First-principles data

We ran scalar-relativistic CCSD(T) on an isolated neutral Na–Si atom pair (lowest electronic state found, relative to the separate atoms) (remark: not checked against measurements) and found that its two-body interaction energy at 0.35 Å separation is 1024.1 eV, its two-body interaction energy at 0.4 Å separation is 740.0 eV, its two-body interaction energy at 0.45 Å separation is 557.6 eV, its two-body interaction energy at 0.5 Å separation is 436.8 eV, its two-body interaction energy at 0.6 Å separation is 274.0 eV and its two-body interaction energy at 0.7 Å separation is 158.9 eV. We ran scalar-relativistic PBE0 on a single gas-phase pair of neutral Ca atoms (lowest electronic state found, relative to the separate atoms) (remark: not checked against measurements) and found that its two-body interaction energy at 0.2 Å separation is 7780.1 eV, its two-body interaction energy at 0.25 Å separation is 5000.3 eV, its two-body interaction energy at 0.3 Å separation is 3301.9 eV, its two-body interaction energy at 0.35 Å separation is 2264.9 eV, its two-body interaction energy at 0.4 Å separation is 1611.4 eV and its two-body interaction energy at 0.45 Å separation is 1177.3 eV. When an isolated neutral Xe–Au atom pair (lowest electronic state found, relative to the separate atoms) is calculated with scalar-relativistic MP2 (remark: not checked against measurements), the two-body interaction energy at 1.2 Å separation is 148.0 eV, the two-body interaction energy at 1.3 Å separation is 95.94 eV, the two-body interaction energy at 1.4 Å separation is 62.67 eV, the two-body interaction energy at 1.5 Å separation is 41.09 eV, the two-body interaction energy at 1.6 Å separation is 26.93 eV and the two-body interaction energy at 1.8 Å separation is 11.35 eV. When an isolated neutral Ar–Br atom pair (lowest electronic state found, relative to the separate atoms) is calculated with scalar-relativistic CCSD(T) (remark: not checked against measurements), the two-body interaction energy at 0.4 Å separation is 2288.5 eV, the two-body interaction energy at 0.45 Å separation is 1678.3 eV, the two-body interaction energy at 0.5 Å separation is 1217.5 eV, the two-body interaction energy at 0.6 Å separation is 683.5 eV, the two-body interaction energy at 0.7 Å separation is 421.8 eV and the two-body interaction energy at 0.8 Å separation is 277.0 eV. We ran scalar-relativistic Hartree-Fock on an isolated neutral Zn–Br atom pair (lowest electronic state found, relative to the separate atoms) (remark: not checked against measurements) and found that its two-body interaction energy at 0.25 Å separation is 10660.7 eV, its two-body interaction energy at 0.3 Å separation is 6993.9 eV, its two-body interaction energy at 0.35 Å separation is 4620.1 eV, its two-body interaction energy at 0.4 Å separation is 3194.8 eV, its two-body interaction energy at 0.45 Å separation is 2302.6 eV and its two-body interaction energy at 0.5 Å separation is 1678.3 eV. We ran scalar-relativistic PBE0 on an isolated neutral V–Rb atom pair (lowest electronic state found, relative to the separate atoms) (remark: not checked against measurements) and found that its two-body interaction energy at 2 Å separation is 2.414 eV, its two-body interaction energy at 2.2 Å separation is 1.226 eV, its two-body interaction energy at 2.4 Å separation is 0.413 eV, its two-body interaction energy at 2.6 Å separation is -0.076 eV and its two-body interaction energy at 2.8 Å separation is -0.371 eV. When an isolated neutral Si–Au atom pair (lowest electronic state found, relative to the separate atoms) is calculated with scalar-relativistic MP2 (remark: not checked against measurements), the two-body interaction energy at 0.5 Å separation is 1594.8 eV, the two-body interaction energy at 0.6 Å separation is 886.5 eV, the two-body interaction energy at 0.7 Å separation is 528.0 eV, the two-body interaction energy at 0.8 Å separation is 327.7 eV, the two-body interaction energy at 0.9 Å separation is 204.8 eV and the two-body interaction energy at 1 Å separation is 126.9 eV. We ran scalar-relativistic r2SCAN on an isolated neutral Cl–Mn atom pair (lowest electronic state found, relative to the separate atoms) (remark: not checked against measurements) and found that its two-body interaction energy at 0.2 Å separation is 8144.0 eV, its two-body interaction energy at 0.25 Å separation is 5157.1 eV, its two-body interaction energy at 0.3 Å separation is 3376.2 eV, its two-body interaction energy at 0.35 Å separation is 2296.5 eV, its two-body interaction energy at 0.4 Å separation is 1606.1 eV and its two-body interaction energy at 0.45 Å separation is 1151.7 eV. We ran scalar-relativistic CCSD(T) on an isolated neutral Na–V atom pair (lowest electronic state found, relative to the separate atoms) (remark: not checked against measurements) and found that its two-body interaction energy at 0.15 Å separation is 8956.1 eV, its two-body interaction energy at 0.2 Å separation is 5117.3 eV, its two-body interaction energy at 0.25 Å separation is 3200.0 eV, its two-body interaction energy at 0.3 Å separation is 2158.9 eV, its two-body interaction energy at 0.35 Å separation is 1533.9 eV and its two-body interaction energy at 0.4 Å separation is 1080.3 eV. We ran scalar-relativistic PBE0 on an isolated neutral Nb–Pd atom pair (lowest electronic state found, relative to the separate atoms) (remark: not checked against measurements) and found that its two-body interaction energy at 1.3 Å separation is 43.44 eV, its two-body interaction energy at 1.4 Å separation is 25.83 eV, its two-body interaction energy at 1.5 Å separation is 14.83 eV, its two-body interaction energy at 1.6 Å separation is 8.011 eV, its two-body interaction energy at 1.8 Å separation is 1.263 eV and its two-body interaction energy at 2 Å separation is -1.243 eV. We ran scalar-relativistic ωB97M-V on an isolated neutral Tc–Ag atom pair (lowest electronic state found, relative to the separate atoms) (remark: not checked against measurements) and found that its two-body interaction energy at 1.4 Å separation is 35.81 eV, its two-body interaction energy at 1.5 Å separation is 23.71 eV, its two-body interaction energy at 1.6 Å separation is 15.85 eV, its two-body interaction energy at 1.8 Å separation is 6.400 eV, its two-body interaction energy at 2 Å separation is 1.977 eV and its two-body interaction energy at 2.2 Å separation is -0.118 eV. We ran scalar-relativistic LDA on an isolated neutral Y–Ir atom pair (lowest electronic state found, relative to the separate atoms) (remark: not checked against measurements; lacks spin-orbit coupling, which matters here) and found that its two-body interaction energy at 1.8 Å separation is -4.941 eV and its two-body interaction energy at 2 Å separation is -7.443 eV. When an isolated pair of neutral Mo atoms (lowest electronic state found, relative to the separate atoms) is calculated with scalar-relativistic LDA (remark: not checked against measurements), the two-body interaction energy at 1.3 Å separation is 29.80 eV, the two-body interaction energy at 1.4 Å separation is 13.60 eV, the two-body interaction energy at 1.5 Å separation is 3.944 eV, the two-body interaction energy at 1.6 Å separation is -1.566 eV, the two-body interaction energy at 1.8 Å separation is -5.758 eV and the two-body interaction energy at 2 Å separation is -5.804 eV. We ran scalar-relativistic ωB97M-V on an isolated neutral Tc–I atom pair (lowest electronic state found, relative to the separate atoms) (remark: not checked against measurements) and found that its two-body interaction energy at 1.4 Å separation is 51.62 eV, its two-body interaction energy at 1.5 Å separation is 33.65 eV, its two-body interaction energy at 1.6 Å separation is 21.38 eV, its two-body interaction energy at 1.8 Å separation is 7.277 eV, its two-body interaction energy at 2 Å separation is 0.976 eV and its two-body interaction energy at 2.2 Å separation is -1.704 eV. When an isolated neutral Mg–Sb atom pair (lowest electronic state found, relative to the separate atoms) is calculated with scalar-relativistic r2SCAN (remark: not checked against measurements), the two-body interaction energy at 2 Å separation is 2.002 eV, the two-body interaction energy at 2.2 Å separation is 0.395 eV, the two-body interaction energy at 2.4 Å separation is -0.265 eV and the two-body interaction energy at 2.6 Å separation is -0.618 eV. When an isolated neutral V–Ga atom pair (lowest electronic state found, relative to the separate atoms) is calculated with scalar-relativistic CCSD(T) (remark: not checked against measurements), the two-body interaction energy at 0.6 Å separation is 641.2 eV, the two-body interaction energy at 0.7 Å separation is 374.5 eV, the two-body interaction energy at 0.8 Å separation is 233.3 eV, the two-body interaction energy at 0.9 Å separation is 149.8 eV, the two-body interaction energy at 1 Å separation is 95.88 eV and the two-body interaction energy at 1.1 Å separation is 61.13 eV.